DFT results

Zn2SnO4 (P4122) doped to 3.1×10²¹ cm⁻³ with Ta on the Sn sublattice (25% of sites), neutral dopants on a regular lattice, r2SCAN cell of the dopant-free crystal, SOC off
functional: LAK on r2SCAN geometries
remark: the same calculation in HSE06 missed its lab check
theoretical ΔE_g on doping (host-like band edges): 0.286 eV

(0001) surface of β-Si3N4 bearing 6.0 NH2 and 6.0 NH per square nanometer, band of the rock of CH3 bonded to Si (the higher in wavenumber of 2 such; 2 modes per cell) at the reacting site after the step N-H* + SiMe2(NMe2)2 → N-SiMe2(NMe2)* + HNMe2, supercell cross-section 1.5 nm²
functional: rev-vdW-DF2
remark: not checked against measurements; the product may have lower forms
infrared intensity per cell for polarization perpendicular to the surface: 6.3 km/mol

zinc-blende Si0.5Ge0.5, Ga on the Si site paired with the Si vacancy, an ordered alloy, charge 0, spin 1/2, about C1 symmetry, nucleus: Ge with 3 Si at 2.40 to 2.41 Å, with the most spin
functional: DD-PBE0 on HSE06 geometries
remark: the isotropic part lacks core polarization
⁷³Ge isotropic HF parameter a: -109 MHz
anisotropic ⁷³Ge hyperfine coupling constant b (A∥ = a + 2b): -15.3 MHz

HfZrO4 (Pc), Mn on Hf's site, polar orthorhombic phase, Hf and Zr in alternate (001) planes, charge -1, spin 2, about C1 symmetry, nucleus: O with 2 Zr at 1.97 to 2.09 Å and 1 Mn at 2.12 Å, 2.12 Å from the atom with the most spin
functional: r2SCAN on HSE06 geometries
remark: in a test radical the isotropic part was over 25% off the all-electron value
isotropic hyperfine interaction with the oxygen-17 nucleus: -15.2 MHz
¹⁷O anisotropic hfi parameter (A∥ − a)/2: -2.74 MHz

zincite (ZnO), Li on the Zn site paired with a Li interstitial, charge state 0, Cs symmetry
functional: r²SCAN
remark: the structure may be metastable in r2SCAN
2nd smallest bond length r(Li–O) at the defect centre: 1.817 Å
d_min(Li–O) at the defect: 1.807 Å
total magnetic moment (spin contribution): 0 Bohr magnetons

8-formula-unit perovskite BaTiO3 cell containing 1 Ga and 1 Ta in place of Ti atoms, lowest-energy config. found, stress = 0, SG Cm, pseudocubic a ≤ b ≤ c
functional: PBEsol
remark: not checked against measurements
cell parameter a: 3.988 Å
lattice constant b: 3.988 Å
lattice constant c: 4.016 Å
V/f.u.: 63.87 Å3
avg. ∠M–X–M (X = anion linking MX₆ octahedra): 174.7 °
maximum deviation from 90° of the angles between lattice vectors: 0.1 °

short-circuited W(110)/Hf0.5Zr0.5O2(001)/W(110) capacitor with a polar Pca2_1 film, 8 cation planes thick, ordered alloy, bcc W strained to fit the film, abrupt single-domain model, polarization counted from cubic fluorite, with Ta in place of the metal of the electrode's first plane at its top interface, polarized away from the top interface, at the interface that the polarization points away from
functional: r2SCAN+rVV10
remark: not checked against measurements
vertical distance between the outermost film cations and the electrode's surface plane: 2.88 Å
corrugation of the electrode plane nearest the film: 0.23 Å
area-normalized Bader charge of the adjacent half-electrode: 4.70 e/nm²
avg. Bader charge, outermost film O: -1.35 e
maximum protrusion of film oxygen beyond the film's outermost cations: 1.54 Å

alpha-quartz SiO2 (#154), Mg on the Si site paired with a Cu interstitial, charge +2, spin 3/2, about C1 symmetry, nucleus: Si with 4 O at 1.59 to 1.68 Å, 1.68 Å from the atom with the most spin
functional: r2SCAN on HSE06 geometries
spin density integrated over the atom's Voronoi cell: -0.016 electrons

an extra Ni atom in amorphous MgAl2O4, charge 0, mean over cells' lowest sites
functional: r2SCAN+rVV10 on r2SCAN geometries
remark: not checked against measurements; a learned potential made the glass
dissolution energy relative to bulk Ni: 2.37 eV
solution energy relative to a free Ni atom: -2.47 eV

N vacancy near the Si3N4/polar-GaN interfaces, interface 2, GaN (000-1) (N face)/amorphous Si3N4, d = 1.8 Å into the Si3N4, site bonded to 3 Si atoms
functional: TASK
remark: one site in one model; shallow levels aren't counted
q(E_F = E_VBM), GaN: 3 e
q (E_F at GaN CBM): -1 e

Fe at the Mo(110)/β-Si3N4(0001) coincidence interface, substituting on the most compressed Mo site, one solute atom per 1.05 nm², matched at 15:2 surface cells, rotated by 19.5°, Si3N4 strained by 3.6% and 1.5%
functional: r²SCAN
remark: not checked against measurements; an idealized interface, with no sites tried inside the Si3N4
dopant or impurity segregation energy, bulk Mo substitutional site as zero (negative if trapped): 0.18 eV

InAl3As4 (P-43m), Rh on In's site, an ordered alloy, with the pure elements as reservoirs
functional: r2SCAN with HSE06 band edges
remark: not checked against measurements
formation energy with the Fermi level at midgap: 2.04 eV
favoured charge state with the Fermi energy at the middle of the band gap: -1 e

non-crystalline In–Ga–Zn oxide with [In]:[Ga]:[Zn] = 3:2:1, O atom (bonded to 2 In and 2 Zn at 1.98 to 2.15 Å), defect-free, melt-quenched sample 5
functional: LAK on r2SCAN geometries
remark: such values missed their lab check; a learned potential made the glass
¹⁷O NMR quadrupolar coupling parameter C_Q: -1.72 MHz

Ru at the Rh(111)/3C-SiC(111) coincidence interface with Si-terminated SiC, 1 solute per 0.75 nm², 4:3 surface unit cell match, twist angle 30°, SiC strain 0.7% and 0.7%
functional: RPBE
remark: the same calculation in r2SCAN missed its lab check; an idealized interface, with no sites tried inside the SiC; the conductor would break within itself first
solute-induced change in the work of separation per solute atom in the Rice-Wang model, solute on the Rh side after fracture (negative = embrittling): -0.10 eV

reaction Cu(hfac)2* → Cu(CF3C(O)CC(CF3)O)(hfac)* + H* on Al-terminated θ-CuAl2(001) precovered with 2.7 C2H5 per nm², 1.83 nm² cell, hfac: hexafluoroacetylacetonate
functional: RPBE//rev-vdW-DF2
remark: the surface itself rearranges; a lower path, on which other bonds change too, may exist; it binds differently on the clean surface; further bonds break past the saddle
TS energy shift, covered minus clean surface, gas-referenced: 2.45 eV

H-covered Ge(001)-2×1, reaction Si3H8(g) + H* → Si2H5* + SiH4(g) (exchange with a surface group; the molecule's Si atom gives one of its own H atoms to the leaving group, and takes the surface's) at a surface Sn atom next to Ge, 2.56 nm² cell
functional: rev-vdW-DF2//r2SCAN+rVV10
remark: not checked against measurements
precursor-state adsorption energy before reaction (negative = bound): -0.43 eV
net reaction energy including product desorption, from separated reactants to separated products: -0.58 eV
ΔE_rxn from the separated reactants to the adsorbed products, prior to desorption: -0.75 eV
desorption energy of the gas-phase product: 0.18 eV